First-principles data

alpha-aluminum(III) oxide (R-3c), La incorporated on the Al sublattice adjacent to an O self-interstitial, charge +1, C1 symmetry, local vibrational mode: the only one, mainly a stretch of O-O | r2SCAN meta-GGA (remark: its lab check passed, but had no case like this) | harmonic wavenumber 1133 cm-1 | harmonic wavenumber (¹⁸O in place of ¹⁶O at the defect's O) 1102 cm-1 | harmonic wavenumber (¹⁸O in place of ¹⁶O at an O 1.35 Å from the defect's O) 1104 cm-1